DFT results

surface reaction CHCHCCHC_ads → CHCCHC_ads + CH_ads over Rh(100)
functional: harmonic transition-state theory on rev-vdW-DF2
remark: this method missed its lab check on barriers
base-10 logarithm of the forward reaction rate constant in s⁻¹ at 200 °C: 4.0
base-10 logarithm of the forward reaction rate constant in s⁻¹ at 300 °C: 5.7
base-10 logarithm of the forward reaction rate constant in s⁻¹ at 400 °C: 6.8
log10 of the reverse rate constant in s⁻¹ at 300 °C, per site at unit coverages: -0.8

the reaction MoOCl4* → MoCl4* + O* on Mo(110) precovered with 14.3 Zn per nm², 1.12 nm² cell
functional: harmonic transition-state theory on r2SCAN+rVV10//rev-vdW-DF2
remark: the same calculation in rev-vdW-DF2 missed its lab check on clean surfaces' barriers; only an estimate, as no saddle converged; may be too fast, as any rise to the separated fragments isn't counted
base-10 logarithm of the forward reaction rate constant in s⁻¹ at 200 °C: -0.3
base-10 logarithm of the forward reaction rate constant in s⁻¹ at 300 °C: 2.0
base-10 logarithm of the forward reaction rate constant in s⁻¹ at 400 °C: 3.6
log10 of the reaction probability per gas-surface collision at 300 °C: 0.0

surface reaction between adsorbed Ir(acac)3 and O yielding Ir(acac)2* and CH3C(O)2CHC(CH3)O* at Ir(100), acac: acetylacetonate
functional: harmonic transition-state theory on r2SCAN+rVV10//rev-vdW-DF2
remark: the same calculation in rev-vdW-DF2 missed its lab check on barriers; the saddle is only one stage's, and another may be higher; DFT didn't follow the whole path
log10 of the forward rate constant in s⁻¹ at 200 °C, per site at unit coverages: -3.0
log10 of the forward rate constant in s⁻¹ at 300 °C, per site at unit coverages: -0.1
log10 of the forward rate constant in s⁻¹ at 400 °C, per site at unit coverages: 1.9
log10 of the reverse rate constant in s⁻¹ at 300 °C, per site at unit coverages: -19.1

CH3CH2I* → CH2CH2I* + H* on Ru(0001) precovered with 2.9 tmm nm⁻², 1.02 nm² cell, tmm: trimethylenemethane
functional: harmonic transition-state theory on r2SCAN+rVV10//rev-vdW-DF2
remark: the same calculation in rev-vdW-DF2 missed its lab check on clean surfaces' barriers; further bonds break past the saddle
base-10 logarithm of the forward reaction rate constant in s⁻¹ at 200 °C: 5.8
base-10 logarithm of the forward reaction rate constant in s⁻¹ at 300 °C: 6.8
base-10 logarithm of the forward reaction rate constant in s⁻¹ at 400 °C: 7.6
log10 of the reactive sticking coefficient at 300 °C, neglecting site blocking by the layer: -6.2